- CaB3O3(OH)5·H2O [P-1, No. 2], (010) facet, outermost layer H (out of O2H), subsurface H, 2 O (out of O2H) and H, from the bulk band edges: r2SCAN+rVV10 electron affinity χ 0.1 eV
- AlCrSbO6 [P42nm], (100) surface, ending in 3 O over AlCrSb, from the bulk band edges: HSE06 electron affinity χ 6.8 eV
- MgCd2Te3 [Cc], Pm on Cd's site, site 4a at 0.0 0.25 0.5: r2SCAN+rVV10 with HSE06 band edges (remark: 4f levels left out) (0/+) defect level above the top of the valence band 2.12 eV, (0/+) defect level below the bottom of the conduction band 0.02 eV
- α-Bi2Te3, N at the Te position (N_Te), Wyckoff position 6c at (0, 0, 0.21): HSE06 (−/0) defect level above the top of the valence band 0.00 eV, (−/0) defect level below the bottom of the conduction band 0.87 eV
- GaAs, defect pair of Be at the Ga position and Si at the As position (Be_Ga–Si_As): r2SCAN (2−/−) defect level above the top of the valence band 0.32 eV
- MoHfN2 [Pnma, No. 62], isolated Cu solute atom: r2SCAN (remark: it replaces Hf; with a chemical potential of -2.92 eV for the replaced atom) enthalpy of solution from the pure element 1.17 eV
- ZnDy2S4 [Pnma, No. 62], Li at the Zn position (Li_Zn): r2SCAN with HSE06 band edges (remark: further charges may be stable) zero-phonon line for electron capture in charge state 0 2.92 eV, E_rel (e⁻ capture at q = 0) 0.64 eV, ⟨ħω⟩ (e⁻ capture, initial q = 0) 25 meV, lower-bound estimate of the Huang–Rhys parameter S for electron trapping in charge state 0 25.4, classical ΔE_b for nonradiative electron capture at charge 0 2.03 eV, emission maximum assuming radiative electron capture by a center of charge 0 2.28 eV
- Sc2Se3 [Fddd, No. 70], H interstitial (H_i): r2SCAN with HSE06 band edges (−/+) defect level above the top of the valence band 1.19 eV, (−/+) defect level below the bottom of the conduction band 0.27 eV
- defect chalcopyrite Al2ZnSe4, (110) facet, outermost layer a half layer of AlSe2, subsurface ZnAlSe2, from the bulk band edges: r2SCAN ionization potential (IP) 6.9 eV
- monoclinic HfO2, Ta_i migration, q=+5: r2SCAN ΔE_m ([1 0 1] direction) 2.44 eV, upper-bound migration barrier for 2D percolation within the (0 1 0) plane 2.64 eV, upper bound on the 3D migration barrier 2.71 eV
- Ga4CdAs4S [R3m, No. 160], C at the As position (C_As), position 3a, x/a = 0, y/b = 0, z/c = 0.25: r2SCAN with HSE06 band edges (−/0) defect level above the top of the valence band 0.04 eV, (−/0) defect level below the bottom of the conduction band 1.20 eV
- GaIrCa4 [C2/c, No. 15], (11-1) facet, outermost layer Ca, subsurface Ca and Ir: r2SCAN isotropic surface stress f (tensile positive) -0.4 N/m
- Fe2Zr2Hf3 [C2/m, No. 12], (001) facet, outermost layer Hf, subsurface Fe: r2SCAN surface energy σ 2.0 J m⁻²
- V2Sr3H2O5 [Immm, No. 71], (001) facet, outermost layer O, subsurface Sr, from the bulk band edges: r2SCAN electron affinity χ 1.2 eV
- TiMnSb2O8 [Cmmm, No. 65], (100) facet, outermost layer 2 O, subsurface MnTiSb2O4: r2SCAN+U depth of empty surface states below the conduction band minimum 0.18 eV, isotropic surface stress f (tensile positive) 0.7 N/m
- C6H3Ag2ClO4S [P2_1/c, No. 14]: r2SCAN+rVV10 monolayer thickness excluding van der Waals radii 11.18 angstrom, bulk interlayer spacing 11.68 angstrom, distance of closest approach between atoms of different layers 2.68 angstrom
- Ga2CuAsTe2 [I-4m2, No. 119], N at the Te position (N_Te): HSE06 (−/0) defect level above the top of the valence band 0.03 eV, (−/0) defect level below the bottom of the conduction band 0.91 eV
- InF2 [C2/c], (111) surface, ending in F over F, from the bulk band edges: r2SCAN electron affinity χ 4.0 eV
- 2H-MoS2 [P6_3/mmc, No. 194], Ni interstitial (Ni_i): DD-RSH-CAM (remark: further charges may be stable) (+/2+) defect level above the top of the valence band 0.99 eV, (+/2+) defect level below the bottom of the conduction band 0.48 eV
- skutterudite Co2Ge3Te3, Se at the Te position (Se_Te), 18f site at (0.05, 0.6, 0.6), most favorable growth conditions for the defect: r2SCAN with HSE06 band edges formation energy with the Fermi level at midgap 0.18 eV
- BaAu2O4 [I41/a], Ni on Ba's site: r2SCAN with HSE06 band edges (remark: further charges may be stable) N_unpaired (q = 0) 2, N_unpaired (q = -1) 1
- MgCa3Si2O8 [P2_1/c, No. 14], (101) facet, outermost layer Ca, subsurface Ca2O2, from the bulk band edges: HSE06 electron affinity χ -0.8 eV
- Cd2SnGeAs4 [I-4], (110) surface, ending in As over CdSn and, on the other side, ending in CdGeAs2 over As: r2SCAN+rVV10 average surface energy 0.70 J m⁻², average isotropic surface stress (positive = tensile) 0.7 N/m
- tetragonal SiS2, P at the Si position (P_Si): r2SCAN with HSE06 band edges emission FWHM at 300 K for hole capture in charge state 0 0.61 eV